First-principles data

At the MACE-MPA-0 (machine-learned potential) level, K2FeO2F4 in C2/m (remark: doubtful: it relaxed to a cell whose proportions differ from the given one's by over 8%) shows a frequency of the lowest Γ-point optical mode (negative values denote imaginary frequencies) of -194.1 1/cm.